Simulation summary

DD-RSH-CAM gives CaMg5Se6 in C2/m a computed Eg (direct) of 3.764 eV.

r²SCAN gives orthorhombic Mg3Zn2Se2Te3 in Imm2, #44 an average volume per atom of 28.9 Å³/atom.

r²SCAN gives Mo2PtNi in I4/mmm an average volume per atom of 14.1 Å³/atom.

G0W0+BSE predicts that Mg2ZnO3 in I4/mmm (-1.2% uniaxial strain along [110]) has a n(589 nm) with excitonic effects of 1.860.

r²SCAN predicts that tetragonal RbNa2TaSe4 (rubidium sodium tantalum selenide) in I-42m, #121 (P = 2 GPa) has a minimum optical phonon frequency ω_min at the Γ point (imaginary modes negative) of 43.42 cm⁻¹, a one-third of the trace of the high-frequency dielectric tensor of 4.256, a long-wavelength index of refraction (isotropic average) of 2.063 and an optical birefringence (extraordinary minus ordinary) of 0.000.

GGA-PBEsol gives monoclinic NaLiSrBr4 (sodium lithium strontium bromide) in Cm, #8 (P = 3 GPa) an average volume per atom of 26.0 Å³/atom.

PET-MAD-S 1.6 (machine-learned potential) gives ZrZnInAl in Pmmm a bulk modulus K of 89 GPa.

GGA-PBEsol predicts that tetragonal Ti2TaVGe2 (titanium tantalum vanadium germanide) in P-4m2, #115 (keeping the Ti2ZrVGe2 lattice) has a density of states N(E) averaged over approximately EF ± 0.2 eV of 0.577 states/eV per atom.

PET-OMAD-S (machine-learned potential) predicts that orthorhombic GaNbO4 (gallium niobium oxide) in Pnc2, #30 has a GH of 64.58 GPa, a modulus of elasticity (Hill average) of 173.0 GPa, an isotropic Poisson ratio (VRH) of 0.340, a polycrystalline longitudinal sound velocity of 6.713 km s⁻¹, a S-wave velocity of the polycrystalline material of 3.309 km s⁻¹ and an elastic Debye temperature θD of 502.9 K.

GGA-PBEsol predicts that Zr2WIn in P4/mmm has an E_f of -0.17 eV atom⁻¹.

HISS gives orthorhombic LaYMo2N6 (lanthanum yttrium molybdenum nitride) in Amm2, #38 a computed Eg (direct) of 2.344 eV.

GGA-PBEsol gives ZnCd2HgS4 in P-42m a reciprocal of the direction-averaged inverse hole effective mass of 0.235 m_e, a GH of 20.35 GPa, a modulus of elasticity (Hill average) of 55.28 GPa, a highest Γ-point phonon frequency of the simulation cell of 296.5 cm⁻¹, a ΔE_mix vs. P-43m Cd3HgS4 and P-43m Zn3HgS4 of 4.201 meV atom⁻¹ and an isotropic Poisson ratio (VRH) of 0.358.

PET-MAD-S 1.6 (machine-learned potential) predicts that Ta2Hf5 in I4/mmm (remark: without LO-TO splitting) has a highest optical phonon frequency at Γ of 155 cm⁻¹.

r²SCAN gives orthorhombic Ta3AsP2 in Fdd2, #43 an E_f of -0.88 eV atom⁻¹.

r²SCAN gives tetragonal AuCu2SbS4 in I-42m, #121 (uniaxial strain ∥ [001]: +2%) an a of 5.482 Å, a c-axis length of 11.03 Å, a theoretical density of 5.750 g/cm³, a mean NN distance of 2.340 Å, a shortest Au–X distance (X in the first shell) of 2.496 Å and a maximum distance from Au to its first-shell neighbors of 2.496 Å.

GGA-PBEsol predicts that TiPdAu in I4mm has an E_f of -0.63 eV atom⁻¹.

HSE predicts that tetragonal Ca-La-Cd compound CaLa2Cd3 in P4/mmm, #123 (keeping the CaLa2Zn3 lattice) has a computed band-gap energy of 0.00 eV.

r²SCAN predicts that tetragonal BaIrRhC2 (barium iridium rhodium carbide) in I-4m2, #119 has a theoretical density of 9.402 g/cm³, a mean NN distance of 2.339 Å, an a of 3.721 Å, a c-axis length of 11.64 Å and a mean distance between the carbon site and the 4 closest atoms of 2.110 Å.

r²SCAN predicts that rhombohedral Al2B2P3Sb in R3m, #160 has a minimum optical phonon frequency ω_min at the Γ point (imaginary modes negative) of 82.22 cm⁻¹, an average lattice thermal conductivity at 300 K of 30.53 W m-1 K-1, a phonon thermal conductivity perpendicular to the c-axis at 300 K of 37.76 W m-1 K-1 and an orientation-averaged phonon thermal conductivity at 300 K for isotopically pure material of 31.01 W m-1 K-1.

GGA-PBEsol gives orthorhombic Ru-Pd-Zn-Ga compound RuPdZnGa in Pmmm, #47 an isotropic Poisson ratio (VRH) of 0.312, a polycrystalline longitudinal sound velocity of 5.434 km s⁻¹, a S-wave velocity of the polycrystalline material of 2.840 km s⁻¹ and an elastic Debye temperature θD of 397.1 K.

r2SCAN+SOC gives NbPd2Al in P4/mmm a density of states N(E) averaged over approximately EF ± 0.2 eV of 0.572 states/eV per atom and an average Fermi velocity of 4.862 10⁵ m/s.

PBEsol+SOC gives WRu2Co in P4/mmm a density of states N(E) averaged over approximately EF ± 0.2 eV of 0.878 states/eV per atom.

PET-MAD-S 1.6 (machine-learned potential) predicts that monoclinic Zn2Sn2As3Sb in C2, #5 (-2.4% isotropic strain within the (001) plane) has a minimum optical phonon frequency ω_min at the Γ point (imaginary modes negative) of 62.81 cm⁻¹.

HSE predicts that wolframite-type NiMoO4 (+2% isotropic strain within the (010) plane) (remark: not the ground state) has a magnetic moment per atom of 0.33 μB per atom.